Calculated properties

palladium sulfide (Pd2S3) (Pmmn) by a fit to the RPA's screening (on r²SCAN's bands) -> inverse range of the screening 1.27 Å⁻¹
beta-InSe (P63/mmc) by a fit to the RPA's screening (on r²SCAN's bands) -> inverse range of the screening 1.16 Å⁻¹
rubidium mercury tin telluride (Rb2HgSnTe4) (I-42m) by a fit to the RPA's screening (on r²SCAN's bands) -> inverse range of the screening 1.12 Å⁻¹
La2Si3O9 (P63/m) by a fit to the RPA's screening (on r²SCAN's bands) -> inverse range of the screening 1.38 Å⁻¹
cubic KAlO2 by a fit to the RPA's screening (on r²SCAN's bands) -> inverse range of the screening 1.35 Å⁻¹
tetragonal KN3 by a fit to the RPA's screening (on r²SCAN's bands) -> inverse range of the screening 1.36 Å⁻¹
MgBeSi2P4 (I-4) by a fit to the RPA's screening (on r²SCAN's bands) -> inverse range of the screening 1.24 Å⁻¹
In2Te2Se (Cc) by a fit to the RPA's screening (on r²SCAN's bands) -> inverse range of the screening 1.14 Å⁻¹
ZnAlON (Pmc21) by a fit to the RPA's screening (on r²SCAN's bands) -> inverse range of the screening 1.40 Å⁻¹
ZnAl4As4Se (R3m) by a fit to the RPA's screening (on r²SCAN's bands) -> inverse range of the screening 1.18 Å⁻¹
Ba2O(SeO4) (C2/m) by a fit to the RPA's screening (on r²SCAN's bands) -> inverse range of the screening 1.32 Å⁻¹
Cd2GeSiP4 (I-4) by a fit to the RPA's screening (on r²SCAN's bands) -> inverse range of the screening 1.23 Å⁻¹